Compound, Symmetry, System, Method, d_min(He-Ta) [Å], d_min(He-N) [Å], Distance from He to the nearest ideal N lattice site [Å], Site-to-site distance d for the He jump [Å]
tantalum nitride, "P-62m, No. 189", "interstitial He (He_i) diffusion, at the highest-energy saddle point for 3D diffusion, He coordinated by 2 Ta and 2 N", DFT (r2SCAN), 1.64, 1.65, 1.21, 3.75